[DFT-LDA] ordered Hf0.5Zr0.5N [P4/mmm] (remark: doubtful: it includes the strain energy of another functional's geometry): HfN–ZrN mixing energy (Fm-3m endmembers as reference) = 1.421 meV per atom